According to a learned potential, on a structure that it relaxed and DFT didn't, HfTi2W [F-43m] (partner: sapphire(0001)) has a MLIP work of adhesion to sapphire(0001) (MLIP-relaxed, not DFT-relaxed) of 3.36 J/m2.